{"formula": "Pbcn-phase HfO2 with Y and Nb substituting 6.25% and 6.25% of the cations, respectively", "case": "on a (001) polar-phase template at -2% epitaxial strain, in its own energetically favored orientation, one Hf28Y2Nb2O64 quasirandom configuration", "xc": "r²SCAN+rVV10", "effective number of nearest neighbors of Y": 5.8, "mean bond length at Y sites [Å]": 2.217, "effective number of nearest neighbors of Hf": 5.8, "mean bond length at Hf sites [Å]": 2.074, "effective number of nearest neighbors of Nb": 5.5, "mean bond length at Nb sites [Å]": 1.977}
{"formula": "polar o-HfO2 with 6.25% of the cations replaced by Y and 1.56% of the O sites left vacant as compensation", "case": "on a (111) polar-phase template at +3% epitaxial strain, in its own energetically favored orientation, one Hf30Y2O63 quasirandom configuration", "xc": "r²SCAN+rVV10", "effective number of nearest neighbors of Y": 6.4, "mean bond length at Y sites [Å]": 2.279, "effective number of nearest neighbors of Hf": 6.4, "mean bond length at Hf sites [Å]": 2.136, "effective number of nearest neighbors of O": 3.3, "mean bond length at O sites [Å]": 2.143}
{"formula": "tetragonal (P42/nmc) ZrO2 with Y on 12.5% of the cation sites and compensating vacancies on 3.12% of the O sites", "case": "clamped to the polar phase's (001) plane at -2% biaxial strain, in its own lowest orientation, one quasi-random Zr28Y4O62 cell", "xc": "r²SCAN+rVV10", "effective number of nearest neighbors of Y": 7.8, "mean bond length at Y sites [Å]": 2.321, "effective number of nearest neighbors of Zr": 6.8, "mean bond length at Zr sites [Å]": 2.151, "effective number of nearest neighbors of O": 3.5, "mean bond length at O sites [Å]": 2.168}
{"formula": "antipolar orthorhombic (Pbca) HfO2 co-doped with 3.12 cat.% Y and 3.12 cat.% P", "case": "cell and ions relaxed to zero stress, single Hf30YPO64 SQS cell", "xc": "r²SCAN+rVV10", "effective number of nearest neighbors of Y": 6.8, "mean bond length at Y sites [Å]": 2.255, "effective number of nearest neighbors of Hf": 6.7, "mean bond length at Hf sites [Å]": 2.129, "effective number of nearest neighbors of P": 4.0, "mean bond length at P sites [Å]": 1.562}